DFT results

Calculations on the reaction O-H* + MoO2Cl2 → O-MoO2Cl* + HCl at a full inhibitor layer of butanethiol (bound by BuSH + OH* → C4H9S* + H2O; 3.8 per nm²) on hydroxylated monoclinic HfO2(-111), with 2.3 terminal OH and 2.3 bridging OH per nm² (1.31 nm² cell, gas at 10 Pa) with transition-state theory on HSE06-D3(BJ)//r²SCAN+rVV10 (remark: not checked against measurements; from a constrained structure, not a true saddle; the inhibitors move aside, over an unknown barrier; the products lie above the transition state; with estimated vibrations) yield a log10 of the surface reaction rate constant relative to the adsorbed state, k in s⁻¹, T = 400 °C of 2.2.

Calculations on the reaction [C7H5O2]* + Ru(tmm)(CO)3 → [C7H5O2]Ru(tmm)(CO)2* + CO (Ru(tmm)(CO)3 = tricarbonyl(trimethylenemethane)ruthenium) at a full inhibitor layer of benzoic acid (bound by PhCOOH + OH* → C7H5O2* + H2O; 3.4 per nm²), less one molecule per cell, on amorphous SiO2 with 4.1 OH per nm² (1.45 nm² cell, gas at 10 Pa) with transition-state theory on HSE06-D3(BJ)//r²SCAN+rVV10 (remark: not checked against measurements; one patch of a glass that a learned potential made; the slab has a lower form; with estimated vibrations) yield an Arrhenius activation energy for desorption of the gaseous product at 250 °C of 0.12 eV and a log10 k_des (k_des in s⁻¹) for the gaseous product at 250 °C of 11.8.

With optB88-vdW//r²SCAN+rVV10, we obtain for the reaction N-H* + MoOCl4 → N-MoCl4(OH)* on TiN(111), with a full layer of NH in the places of the next N (0.93 nm² cell) (remark: r2SCAN+rVV10 missed its lab check on barriers; crowded by its periodic images; the adsorbed molecule is an ion) an energy barrier with respect to the adsorbed state of 1.49 eV.

Calculations on the reaction [C6H6N]* + Si(NCO)4 → NCO* + [C6H6N]Si(NCO)3 at a full inhibitor layer of aniline (bound by aniline → C6H6N* + ½ H2; 5.4 per nm²) on Cu(111) (clean surface) (1.48 nm² periodic slab model) with optB88-vdW//r²SCAN+rVV10 (remark: not checked against measurements; a higher saddle may lie on the way; a surface atom is drawn up, over an unknown barrier; an unconfirmed saddle) yield a transition-state energy relative to the separated reactants of 1.26 eV and an energy barrier with respect to the adsorbed state of 1.84 eV.